Within r2SCAN+rVV10, the band of the C-H stretch of CH bonded to two C and Ru (mixed with the antisymmetric C-H stretch of CH3 bonded to C; one mode per cell) at the reacting site after the step O-H* + Ru(EtCp)(dmpd) → O-Ru(dmpd)* + EtCpH (dmpd = 2,4-dimethylpentadienyl) on α-cristobalite SiO2(101) with 4.9 single silanols per nm² (1.6 nm² cell) (remark: the product may have lower forms) is found to have a mean length of the bonds involved in the stretch of 1.089 Å, a Cartesian interatomic force constant along the bond of 31.0 eV/Å² and a participation of the named motion in the band of 56 %.